Computed values

We ran transition-state theory on r²SCAN+rVV10 on the reaction Cl* + HfCp(NMe2)3 → NMe2* + Hf(C5H5)Cl(NMe2)2 (HfCp(NMe2)3 = (cyclopentadienyl)tris(dimethylamido)hafnium) on silicon (100) surface, 2×1 dimer reconstruction, with one chlorine atom on each dimer atom (cell footprint 1.18 nm², gas pressure set to 10 Pa) (remark: this method missed its lab check on sticking probabilities; a lower path may exist; an electron probably moves on adsorption) and found that its Arrhenius E_a of the reaction from the adsorbed state at 250 °C is 1.31 eV, its log10(A / s⁻¹) for the reaction from the adsorbed state at 250 °C is 10.8 and its log10 of the first-order rate constant for reaction of the adsorbed species, in s⁻¹, at 250 °C is -1.8.